* clean Nb(110) surface after uptake of 6.5 I atoms/nm², 0.92 nm² surface cell: r2SCAN+rVV10 (remark: from a provisional projection) mean ICOHP per I-Nb bond, added I with 3 Nb neighbors -1.97 eV, average I–Nb ICOBI of added I atoms coordinated to 3 Nb 0.36